formula; case; functional; remark; result
H–Si(100)(2×1) with one Si–H bond per dimer atom; "C atom (in C4F5; bonded to 2 C, and to Si of the surface) of reacted hexafluorobutadiene (split into C4F5 (on Si) and F (on Si)), coverage = 0.85/nm2"; r2SCAN ΔSCF on r2SCAN+rVV10 geometries; "not checked against measurements; other products may be lower"; "core-level C 1s binding-energy shift (relative to C bonded to 2 C and F in gaseous C4F6) -4.69 eV; initial-state part of the C 1s shift (relative to C bonded to 2 C and F in gaseous C4F6) -2.51 eV; final-state (screening) part of the C 1s shift (relative to C bonded to 2 C and F in gaseous C4F6) -2.18 eV"
tetragonal Hf₀.₅Zr₀.₅O₂ (P42/nmc); coherent with the (011) plane of the polar phase at -3% biaxial strain, in its own most stable orientation, one SQS supercell (Hf₁₆Zr₁₆O₆₄); r2SCAN+rVV10; the tetragonal cell is distorted, and is tetragonal only on average; "volumetric mass density 7.953 g/cm^3; effective frequency of the polar lattice vibrations 338 cm-1"